According to r²SCAN+rVV10, a Hf atom (in C2H6HfO2; bonded to 2 O, and to 3 O of the surface) of the adsorbed product of the step O-H* + O-Hf(OMe)3* → (O)2Hf(OMe)2* + MeOH (earlier: Hf(OMe)4 monomer binds at O-H and loses OMe as MeOH) on HfO2(-111) (monoclinic, hydroxylated, 2.3 terminal OH nm⁻² + 2.3 bridging OH nm⁻²) (surface concentration Γ = 0.76 nm⁻²) (remark: the product may have lower forms) has a minimum Hf–O bond length of 1.91 Å, a longest Hf-O bond distance of 2.12 Å, a shortest adsorbate–surface Hf–O distance of 1.92 Å, a maximum Hf–O bond distance to the substrate of 2.24 Å and a height h above the top non-H atom of the adsorbate-free slab of 0.4 Å.